compound & space group & theory & result \\
\hline
Ti$_3$MoGa & Cmcm, orthorhombic & r2SCAN & average QTAIM atomic volume of Ti 12.4 Å^3; average QTAIM atomic volume of Mo 22.4 Å^3; average QTAIM atomic volume of Ga 19.3 Å^3 \\
LiAgCuCl$_4$ & Imma, orthorhombic & r2SCAN+U & average QTAIM atomic volume of Li 3.7 Å^3; average QTAIM atomic volume of Ag 22.9 Å^3; average QTAIM atomic volume of Cu 11.0 Å^3; average QTAIM atomic volume of Cl 27.6 Å^3 \\
Ca2NiNb2O8 & C2/c & r2SCAN+U & average QTAIM atomic volume of Ca 11.3 Å^3; average QTAIM atomic volume of Ni 9.5 Å^3; average QTAIM atomic volume of Nb 9.6 Å^3; average QTAIM atomic volume of O 13.2 Å^3 \\
Rb$_2$AgInBr$_6$ & P2$_1$/c, monoclinic & r2SCAN+rVV10 & average QTAIM atomic volume of Rb 28.7 Å^3; average QTAIM atomic volume of Ag 19.4 Å^3; average QTAIM atomic volume of In 15.4 Å^3; average QTAIM atomic volume of Br 37.1 Å^3 \\
Y$_2$Pd$_3$CuSi$_4$ & P$\bar{4}$m2, tetragonal & r2SCAN & average QTAIM atomic volume of Y 15.2 Å^3; average QTAIM atomic volume of Pd 20.8 Å^3; average QTAIM atomic volume of Cu 14.3 Å^3; average QTAIM atomic volume of Si 15.2 Å^3 \\
Sc$_3$NiRh & P2$_1$/m, monoclinic & r2SCAN & average QTAIM atomic volume of Sc 12.4 Å^3; average QTAIM atomic volume of Ni 21.0 Å^3; average QTAIM atomic volume of Rh 34.6 Å^3 \\
Zr$_2$Ir$_2$BiSb & Pm, monoclinic & r2SCAN & average QTAIM atomic volume of Zr 14.7 Å^3; average QTAIM atomic volume of Ir 25.4 Å^3; average QTAIM atomic volume of Bi 25.8 Å^3; average QTAIM atomic volume of Sb 24.1 Å^3 \\
K$_3$Sc$_2$VSe$_6$ & C2/m, monoclinic & r2SCAN+rVV10 & average QTAIM atomic volume of K 20.6 Å^3; average QTAIM atomic volume of Sc 10.8 Å^3; average QTAIM atomic volume of V 11.2 Å^3; average QTAIM atomic volume of Se 34.1 Å^3 \\
CsCdAuTe$_2$ & Cmme, orthorhombic & r2SCAN+rVV10 & average QTAIM atomic volume of Cs 40.2 Å^3; average QTAIM atomic volume of Cd 22.4 Å^3; average QTAIM atomic volume of Au 31.2 Å^3; average QTAIM atomic volume of Te 42.4 Å^3 \\
ScHfTi$_2$As$_2$ & I4mm, tetragonal & r2SCAN & average QTAIM atomic volume of Sc 11.4 Å^3; average QTAIM atomic volume of Hf 17.1 Å^3; average QTAIM atomic volume of Ti 13.1 Å^3; average QTAIM atomic volume of As 25.2 Å^3 \\
Cs$_3$MnBr$_5$ & I4/mcm, tetragonal & r2SCAN+U+rVV10 & average QTAIM atomic volume of Cs 38.6 Å^3; average QTAIM atomic volume of Mn 14.8 Å^3; average QTAIM atomic volume of Br 43.0 Å^3 \\
Ca$_3$Ni$_3$Ga & Cmcm, orthorhombic & r2SCAN & average QTAIM atomic volume of Ca 14.9 Å^3; average QTAIM atomic volume of Ni 23.6 Å^3; average QTAIM atomic volume of Ga 23.2 Å^3 \\